PBEsol run on (11-20) In3GaPSb3 surface (R3m), t_film = 8.8 Å finished: E_vac − E_CBM = 3.89 eV
rVV10 run on Sr2AgCu3P4 (P-4m2) finished: density of states within about 0.4 eV of the Fermi energy = 0.354 states/eV per atom